1. SiI adsorbate on the silicon-terminated (112) face of tetragonal-phase MoSi2: optB88-vdW//rev-vdW-DF2 (remark: the same calculation in rev-vdW-DF2 missed its lab check; the surface itself rearranges; some starts fell apart, so it may be short-lived) ΔE_form with SiH4, HI and H2 gases as the energy reference -1.10 eV
2. cyclo-C(CHCH2)CH(O)CHCHCHCH adsorption structure on Ru(10-15): RPBE//rev-vdW-DF2 (remark: the same calculation in rev-vdW-DF2 missed its lab check) ΔE_form with CH4, H2O and H2 gases as the energy reference 9.06 eV
3. SiFCH3* on Ir(111): optB88-vdW//rev-vdW-DF2 (remark: the same calculation in rev-vdW-DF2 missed its lab check) formation energy (gas-phase reference states: CH4, SiH4, HF, H2) -2.92 eV
4. Rh(cyclo[CCH2CH2CHCHCH2CH2CH])(ads) on rhodium (211): rev-vdW-DF2 (remark: this method missed its lab check) formation energy E_f with respect to solid rhodium and gaseous CH4 and H2 6.00 eV
5. Mo(C2H5)F4* on Mo(110): r2SCAN+rVV10//rev-vdW-DF2 (remark: the same calculation in rev-vdW-DF2 missed its lab check; some starts fell apart, so it may be short-lived) E_f (vs. Mo(s), CH4(g), HF(g), H2(g)) -3.28 eV
6. CH3C on the Si-terminated (021) facet of TiSi2 in the C49 structure (axis convention a < c < b): r2SCAN+rVV10//rev-vdW-DF2 (remark: the same calculation in rev-vdW-DF2 missed its lab check) reaction energy of formation from gaseous CH4 and gaseous H2 1.53 eV
7. Zr(cyclo[CCHCHCHCH])(CH3)2Cp adsorbed on Si-terminated ZrSi2(021) (axes c < a < b): r2SCAN+rVV10//rev-vdW-DF2 (remark: the same calculation in rev-vdW-DF2 missed its lab check) formation energy E_f with respect to solid zirconium and gaseous CH4 and H2 10.55 eV
8. Cl on O's site in amorphous In-Ga-Zn oxide (In:Ga:Zn = 1:4:1), at an O site originally bonded to Ga at 1.82 Å, Zn at 1.96 Å, In at 2.08 Å, Fermi level at the conduction band minimum, against ½Cl2 and ½O2: HISS (remark: a learned potential made the glass; not checked against measurements; one site in one model; includes a lasting rearrangement of the glass) ΔEf (charge -1) 3.18 eV
9. RuH2(PF3)2 adsorbed on Al-terminated RuAl(100) precovered with 7.4 Al per nm², 1.07 nm² cell: rev-vdW-DF2 (remark: this method missed its lab check on clean surfaces) E_f (vs. Ru(s), HF(g), PH3(g), H2(g)) -6.36 eV
10. O interstitial in amorphous InGaZnO4 (cooling rate 270 K/ps), at a site where it rests at charge 0 as a peroxide ion, with O bonded to Ga at 1.90 Å, Ga at 2.04 Å, and O bonded to In at 2.31 Å, Zn at 2.31 Å, In at 2.63 Å, Fermi level at the conduction band minimum, against ½O2: HSE06 (remark: a learned potential made the glass; not checked against measurements, and a related check on crystals missed; one site in one model) ΔEf (charge 0) 0.90 eV, ΔEf (charge -2) -0.96 eV
11. O_i in a-In-Ga-Zn-O (In:Ga:Zn = 2:3:1), at a site where it rests at charge 0 as a peroxide ion, with O bonded to Ga at 1.91 Å, In at 2.13 Å, and O bonded to Zn at 2.05 Å, In at 2.25 Å, In at 2.62 Å, Fermi level at the conduction band minimum, against ½O2: HISS (remark: a learned potential made the glass; not checked against measurements, and a related check on crystals missed; a single hole may be bound too weakly; one site in one model) ΔEf (charge -1) -0.03 eV
12. interstitial Cl in amorphous In-Ga-Zn oxide (In:Ga:Zn = 3:1:1), at a site where it rests at charge -1 as a chloride ion, with Cl bonded to In at 2.60 Å, In at 2.65 Å, In at 2.85 Å, Fermi level at the conduction band minimum, against ½Cl2: HISS (remark: a learned potential made the glass; not checked against measurements; one site in one model) ΔEf (charge -1) -1.55 eV
13. CHCHCO* on Ni(111): rev-vdW-DF2 (remark: this method missed its lab check) ΔE_form with CH4, H2O and H2 gases as the energy reference 3.63 eV
14. ring-C6 adsorbed on Al/Ir-terminated IrAl(110), ring-C6: a ring of bare carbon atoms: rev-vdW-DF2 (remark: this method missed its lab check) reaction energy of formation from gaseous CH4 and gaseous H2 12.29 eV
15. Mo(HN(CH3)2)(N(CH3)2)(NH) adsorbed on Mo/N-terminated β-Mo2N(001): rev-vdW-DF2 (remark: this method missed its lab check) E_f (vs. Mo(s), CH4(g), NH3(g), H2(g)) 1.39 eV
16. Al(N(CH3)3) adsorbed on Al-terminated θ-CuAl2(001): RPBE//rev-vdW-DF2 (remark: the same calculation in rev-vdW-DF2 missed its lab check) E_f (vs. Al(s), CH4(g), NH3(g), H2(g)) 2.90 eV
17. SiCH3 on Ni-terminated δ-Ni2Si(100), axes b < a < c: optB88-vdW//rev-vdW-DF2 (remark: the same calculation in rev-vdW-DF2 missed its lab check) ΔE_form with CH4, SiH4 and H2 gases as the energy reference -0.62 eV
18. CoH(PF2) adsorbed on Al/Co-terminated CoAl(110): RPBE//rev-vdW-DF2 (remark: the same calculation in rev-vdW-DF2 missed its lab check; some starts fell apart, so it may be short-lived) E_f (vs. Co(s), HF(g), PH3(g), H2(g)) -1.29 eV
19. O interstitial in amorphous In-Ga-O (In:Ga = 1:5), at a site where it rests at charge 0 as a peroxide ion, with O bonded to Ga at 1.88 Å, Ga at 1.96 Å, and O bonded to Ga at 1.87 Å, Fermi level at the conduction band minimum, against ½O2: DD-PBE0 (remark: a learned potential made the glass; not checked against measurements, and a related check on crystals missed; a single hole may be bound too weakly; one site in one model) ΔEf (charge -1) -0.08 eV
20. NH adsorbed on Pt(111): optB88-vdW//rev-vdW-DF2 (remark: the same calculation in rev-vdW-DF2 missed its lab check) reaction energy of formation from gaseous NH3 and gaseous H2 0.23 eV
21. AlClI adsorbed on the (110) facet of Al3Ti with Al as the terminating layer: RPBE//rev-vdW-DF2 (remark: the same calculation in rev-vdW-DF2 missed its lab check) E_f (vs. Al(s), HCl(g), HI(g), H2(g)) -2.87 eV
22. an N vacancy near the interface of SiO2 on Si3N4, 5.8 Å into the amorphous Si3N4 from interface 1, at a site bonded to 3 Si, Fermi level at the VBM of amorphous Si3N4, against N2 molecules: r²SCAN (remark: one site in one model; includes a wider rearrangement of the stack; probably a metastable form; not checked against measurements) ΔEf, charge state -2 8.63 eV
23. interstitial O in amorphous In-Ga oxide (In:Ga = 1:1), at a site where it rests at charge 0 as a peroxide ion, with O bonded to Ga at 1.97 Å, In at 2.23 Å, In at 2.53 Å, and O bonded to Ga at 1.85 Å, In at 2.34 Å, Fermi level at the conduction band minimum, against ½O2: r²SCAN (remark: a learned potential made the glass; not checked against measurements, and a related check on crystals missed; one site in one model) ΔEf (charge 0) 0.97 eV, ΔEf (charge -2) -1.20 eV
24. SiIN(CH3)2 bound to the Si-terminated (210) face of TiSi (unit cell with b < c < a): optB88-vdW//rev-vdW-DF2 (remark: the same calculation in rev-vdW-DF2 missed its lab check) E_form relative to CH4, NH3, SiH4, HI and H2 gases -0.92 eV